DFT results

Ca3Cd2Cu2As4 in #164, (11-20)-plane biaxial strain: -0.75% | PET-MAD-S 1.6+D3(BJ) (machine-learned potential) | volume: 20.9 Å^3/atom